| compound | system | theory | remark | incorporation energy of the added H relative to H$_{2}$ at 0 K, uncorrected [eV] |
|---|---|---|---|---|
| a shorted capacitor of polar (Pca21) Hf0.5Zr0.5O2 (001) between Ti-ended TiN(111) electrodes | 8 cation planes thick, ordered alloy, rock-salt TiN strained to fit the film, abrupt single-domain model, polarization counted from cubic fluorite, polarized from bottom to top, with one added H atom between cation planes 4 and 5 from the bottom, one per 79 Å², neutral cell | PBEsol with a finer k-mesh on r2SCAN+rVV10 geometries | not checked against measurements; the film became distorted at an interface | 1.80 |